DFT results

PET-OMAD-S (machine-learned potential) predicts that a neutral sulfur vacancy (V_S) (site 1 of 10) in Hf2Zr2NbS10 (space group No. 156) (45-atom supercell, referenced to the pure elements) (remark: doubtful: it includes the strain energy of another functional's geometry) has a defect formation enthalpy ΔHf of 2.93 eV.
r2SCAN+SOC gives a neutral Pt vacancy (next to 8 Pt and 4 Y) in YPt6Ga (space group P4/mmm) (32-atom cell, from the pure elements) (remark: doubtful: it includes the strain energy of another functional's geometry) a defect formation enthalpy ΔHf of 1.44 eV.
AM05 predicts that a neutral antimony vacancy (V_Sb) (next to 4 Al) in InAlSb2 (space group No. 115) (32-atom supercell, referenced to the pure elements) (remark: doubtful: it includes the strain energy of another functional's geometry) has a defect formation enthalpy ΔHf of 3.55 eV.
r²SCAN predicts that a neutral In vacancy in AgAu2InSb2 (space group P-4m2) (24-atom cell, from the pure elements) has a defect formation enthalpy ΔHf of 0.15 eV.
r²SCAN gives the neutral ruthenium self-interstitial (Ru_i) in SrCoRuGe2 (space group No. 119) (25-atom supercell, referenced to the pure elements) a defect formation enthalpy ΔHf of 2.22 eV.
r2SCAN+SOC predicts that a neutral Cu vacancy (site 2 of 2) in Cu3SiTe4 (space group I-42m) (32-atom cell, from the pure elements) (remark: doubtful: it includes the strain energy of another functional's geometry) has a defect formation enthalpy ΔHf of 0.60 eV.
MACE-MPA-0 (machine-learned potential) gives a neutral palladium vacancy (V_Pd) in BaPdGe2 (space group No. 166) (52-atom supercell, referenced to the pure elements) a defect formation enthalpy ΔHf of 1.72 eV.
rev-vdW-DF2 predicts that a neutral tungsten vacancy (V_W) (next to 6 Se) in W2MoSe2Te4 (space group No. 156) (36-atom supercell, referenced to the pure elements) has a defect formation enthalpy ΔHf of 4.19 eV.
vdW-DF-cx gives a neutral platinum vacancy (V_Pt) (11-fold site) in Pt5AlSn (space group No. 123) (28-atom supercell, referenced to the pure elements) (remark: doubtful: it includes the strain energy of another functional's geometry) a defect formation enthalpy ΔHf of 1.50 eV.
rVV10 predicts that a neutral S-on-Mo antisite (next to 4 S and 2 Se) in Nb2Mo3S7Se3 (space group Cm) (45-atom cell, from the pure elements) has a defect formation enthalpy ΔHf of 4.56 eV.
OFR2 predicts that a neutral nitrogen vacancy (V_N) (next to 4 In) in In2AlN2As (space group No. 156) (24-atom supercell, referenced to the pure elements) (remark: doubtful: it includes the strain energy of another functional's geometry) has a defect formation enthalpy ΔHf of 1.60 eV.
r2SCAN+rVV10 predicts that neutral interstitial oxygen (O_i) in Hf2Ti4In3 (space group No. 12) (27-atom supercell, referenced to the pure elements) (remark: doubtful: it includes the strain energy of another functional's geometry) has a defect formation enthalpy ΔHf of -5.01 eV.
r2SCAN+D3(BJ) predicts that a neutral arsenic vacancy (V_As) (site 3 of 3) in InGa6P4As3 (space group No. 8) (42-atom supercell, referenced to the pure elements) (remark: doubtful) has a defect formation enthalpy ΔHf of 3.86 eV.
r2SCAN+SOC gives a neutral copper vacancy (V_Cu) in Zr3NbCu2 (space group No. 123) (24-atom supercell, referenced to the pure elements) a defect formation enthalpy ΔHf of 1.27 eV.
rMS-RPBEl predicts that a neutral oxygen vacancy (V_O) (site 7 of 8) in NiTeO2 (space group No. 1) (32-atom supercell, referenced to the pure elements) (remark: doubtful: it includes the strain energy of another functional's geometry) has a defect formation enthalpy ΔHf of 1.94 eV.
LDA predicts that neutral interstitial oxygen (O_i) in Ir4Zn3Si (space group No. 139) (32-atom supercell, referenced to the pure elements) (remark: doubtful: it includes the strain energy of another functional's geometry) has a defect formation enthalpy ΔHf of 0.60 eV.
SevenNet-0 (machine-learned potential) predicts that a neutral H interstitial in ZrTi2VN4 (space group F222) (32-atom cell, from the pure elements) has a defect formation enthalpy ΔHf of 1.61 eV.
PBEsol gives neutral strontium on the platinum site (Sr_Pt) (4-fold site) in Sr2Pt3AuAs4 (space group No. 115) (40-atom supercell, referenced to the pure elements) a defect formation enthalpy ΔHf of -0.26 eV.
N12 predicts that a neutral oxygen vacancy (V_O) (next to 2 Ta) in Sr2TaO4 (space group No. 139) (35-atom supercell, referenced to the pure elements) (remark: doubtful: it includes the strain energy of another functional's geometry) has a defect formation enthalpy ΔHf of 5.30 eV.
PBEsol gives a neutral aluminum vacancy (V_Al) (site 1 of 3) in InAl3N3P (space group No. 6) (32-atom supercell, referenced to the pure elements) a defect formation enthalpy ΔHf of 5.97 eV.
PBEsol predicts that a neutral O vacancy (site 8 of 8) in CsH5P2O8 (space group P-1) (32-atom cell, from the pure elements) has a defect formation enthalpy ΔHf of 3.31 eV.
r²SCAN gives a neutral tungsten vacancy (V_W) (site 1 of 2) in TaW4N5 (space group No. 187) (40-atom supercell, referenced to the pure elements) a defect formation enthalpy ΔHf of -2.10 eV.
PET-OMat-S (machine-learned potential) gives a neutral sulfur vacancy (V_S) (site 8 of 8) in MgZn3S4 (space group No. 156) (48-atom supercell, referenced to the pure elements) (remark: doubtful) a defect formation enthalpy ΔHf of 3.57 eV.
LDA predicts that the neutral tellurium self-interstitial (Te_i) in Pb7Se4Te3 (space group No. 8) (42-atom supercell, referenced to the pure elements) (remark: doubtful: it includes the strain energy of another functional's geometry) has a defect formation enthalpy ΔHf of 1.09 eV.